Computed values

alpha-Al2O3, point defect As_{O}, zero net charge, N↑ − N↓ = 1 by DFT (r2SCAN) → on-site force constant of As (softest direction) 9.9 eV/Å², on-site force constant of As (intermediate direction) 29.7 eV/Å², on-site force constant of As (stiffest direction) 41.7 eV/Å²